CCSD(T)//ωB97X-D3(BJ) gives the gas-phase dissociation SiFCl3 → SiFCl2 + Cl (remark: not checked against measurements) a bond dissociation energy at 0 K of 4.82 eV.
hybrid DFT (HSE06) gives a Cr_{Al} center in sapphire (aluminum(III) oxide) (lowest formation energy configuration for each q) (remark: not checked against measurements) a relaxation volume (charge 0) of 3.1 Å³.
DFT (PBEsol) predicts that Ru-substituting Cl at the [001] symmetric tilt Σ5 (210) grain boundary in CsCl-type RuAl (one solute per 1.19 nm² of boundary area) (remark: not checked against measurements) has a Rice-Wang change in the work of separation per solute atom (negative if embrittling) (solute left where the cleavage finds it) of -1.84 eV.
DFT (r2SCAN) gives the C_{N}–B_{Al} center in aluminium nitride (AlN) (lowest formation energy configuration for each q) (remark: not checked against measurements) a lowest principal value of the elastic dipole (positive if it expands the crystal) (charge 0) of -11.8 eV, a middle principal value of the elastic dipole (positive if it expands the crystal) (charge 0) of -7.0 eV and a highest principal value of the elastic dipole (positive if it expands the crystal) (charge 0) of -5.5 eV.
hybrid DFT (HSE06) gives a W(110)/a-SiO2/W(110) stack with 1.8 additional O atoms per nm² (heterointerface 1) (remark: one small model of the interface; this method failed its lab check on electron barriers) a hole barrier from the Fermi level to the oxide's VBM of 4.65 eV.
HISS gives the V_{Ge}–Sb_{Si} center in zinc blende SiGe (alloy with ordered site occupancy, spin-only moment 1 μ_B at charge state 0, 0 μ_B at charge state -1) (remark: the same atoms are lower as another defect; may be a broken-symmetry spin state; it has rearranged away from the named sites) a mass-weighted displacement ΔQ between the charge states (0/-1) of 9.54 amu^½ Å and a largest displacement of an atom between the charge states (0/-1) of 0.69 Å.
LAK on r2SCAN geometries predicts that an O atom (neighbours Zn at 1.92 Å (which has 3 O), Zn at 1.93 Å (3 O), Zn at 1.93 Å (4 O), Zn at 2.28 Å (4 O); 3.29 Å from the defect) at an O vacancy (charge +1; the missing O was bonded to 4 Zn; nearest metals Zn at 1.8 Å, Zn at 2.3 Å, Zn at 2.5 Å, Zn at 2.7 Å and Zn at 3.1 Å) in amorphous Ga-Zn-O with Ga:Zn = 1:5 (remark: not checked against measurements; a learned potential made the glass; it may ionize in a larger cell; this form is never the stable one in HSE06) has an isotropic ¹⁷O hyperfine coupling of -37.6 MHz, a principal ¹⁷O hyperfine value (smallest in size) of -31.2 MHz, a principal ¹⁷O hyperfine value (middle in size) of -31.3 MHz and a principal ¹⁷O hyperfine value (largest in size) of -50.3 MHz.
DFT (r2SCAN) gives antipolar orthorhombic Pbca HfO2 (on a (111) polar-phase template at +1% epitaxial strain, each phase in its own minimum-energy orientation) (remark: not checked against measurements) an energy relative to the polar Pca21 film of -10.3 meV per formula unit.